Calculated properties

Task: estimate the DFT-HSE06 result for Se3 Tl2 (space group C2/c).
Answer: calculated least direct gap 1.29 eV

Q: What does DFT-HSE06 give for Rb2SrZnBi2 (space group R-3m)?
A: The calculated least direct gap is 1.30 eV, the density is 4.95 g/cm³ and the energy above competing phases is 112 meV/atom.

Q: What does r²SCAN+U give for F5 Fe1 Li2 (space group Cm)?
A: The calculated least direct gap is 3.59 eV.

Q: What does DFT-r2SCAN give for Cs2SnH2Cl4 (space group C2/m)?
A: The calculated least direct gap is 4.61 eV.

Task: estimate the DFT-HSE06 result for K2Cu2HfTe4 (space group C222).
Answer: calculated least direct gap 2.14 eV

Task: estimate the DFT-HSE06 result for Ba1 K1 Sb1 (space group F-43m).
Answer: calculated least direct gap 1.94 eV

Task: estimate the DFT-HSE06 result for LiAlC (space group R-3m).
Answer: calculated least direct gap 2.58 eV

Task: estimate the DFT-HSE06 result for KP2N3F2 (space group P31m).
Answer: calculated least direct gap 7.07 eV